formula; symmetry; system; functional; result
orthorhombic TaNb₁₁; Immm; +1% (010) biaxial strain; PBEsol; mean atomic volume 17.6 Å^3/atom
cubic MgPdNiIn; F4̄3m; -; rSCAN; mean atomic volume 15.5 Å^3/atom
rhombohedral ordered Mg₀.₈Zn₀.₂S; R3m; under uniaxial strain of +1.5% in the [112̄0] direction; HSE06; mean transverse strain ε_trans -0.498 %
monoclinic Ag₄Fe₂Sn₂Se₇S; Pm; -; CHGNet 0.3.0 (machine-learned potential); mean atomic volume 26.3 Å^3/atom
monoclinic C₈H₁₈N₂Te₄; C2/m; -; TASK; calculated minimum vertical band gap 1.589 eV
rhombohedral Mn₂Se₃; R3̄c; -; PBEsol; magnetization M 0.00 μ_B/atom
trigonal In₃GaPAs₃; P3m1; -0.75% (0001) biaxial strain; HSE06; calculated minimum vertical band gap 0.618 eV
monoclinic Ga₄Al₂AsSb₅; C2; +0.5% (001) biaxial strain; rev-vdW-DF2; calculated Eg 0.23 eV
tetragonal Ba₂GaAgO₄; P4/mmm; -; r²SCAN; bulk modulus B0 97 GPa
orthorhombic LaCo₄Si; Cmmm; -; r²SCAN; magnetization M 0.80 μ_B/atom
rhombohedral ZrNb₃Mo₃Al; R3; -; PBEsol+DMFT; "largest long-lived d-shell local moment in the paramagnetic state 0.101 μB; instantaneous d-shell moment (maximum over sites) 1.782 μB; quasiparticle mass enhancement 1/Z 1.103"
HgSnS; Cmcm; at 1.5 GPa; MS-B86bl; mean density of states in a window of roughly ±0.2 eV centred on EF 0.098 states/eV per atom
tetragonal TiPd₂; I4/mmm; external pressure of 15 GPa; r²SCAN; mean atomic volume 14.2 Å^3/atom
orthorhombic Pd₅AuCu₈; Amm2; external pressure of 10 GPa; MACE-MPA-0 (machine-learned potential); mean atomic volume 12.9 Å^3/atom
rhombohedral ordered Mg₀.₅Zn₀.₅O; R3m; -; PBEsol; "softest optical mode frequency at q = 0 (negative if unstable) 72.48 cm^-1; average high-frequency dielectric constant 3.942; long-wavelength refractive index n∞ averaged over polarisation directions 1.985"
monoclinic C₄H₁₀F₄SnS₂; P2₁/c; -; rVV10; enthalpy of formation -0.76 eV atom⁻¹